First-principles data

crystal  case  method  remark  IR intensity per cell with the field normal to the surface [km/mol]
amorphous SiO2 with 4.1 OH per nm²  band of the rock of CH2 bonded to C and N (mixed with the rock of CH3 bonded to C; one mode per cell) at the reacting site after the step O-H* + (O)2Hf(NEtMe)2* → (O)3Hf(NEtMe)* + HNEtMe (earlier: Hf(NEtMe)4 binds at O-H and loses NEtMe as HNEtMe, then the grafted group loses NEtMe as HNEtMe to another O-H), 1.5 nm² cell  rev-vdW-DF2  not checked against measurements; one small patch, and a learned potential made the glass; the product may have lower forms  4.4